DFT results

When N_O near the a-HfO2/a-In3GaZn2O8 interface (d = 0.5 Å from interface 1 into a-HfO2, first shell 2 Hf / 1 In / 1 Zn) is calculated with HSE06 (remark: one site in one model; a metastable level; this method missed its lab check), the Fermi level above the amorphous In3GaZn2O8 VBM at which charge states 0 and -1 have equal formation energy is 0.83 eV, the Ec − E(0/-1), amorphous In3GaZn2O8 is 1.43 eV, the Fermi level above the amorphous HfO2 VBM at which charge states 0 and -1 have equal formation energy is 1.25 eV and the Ec − E(0/-1), amorphous HfO2 is 4.30 eV.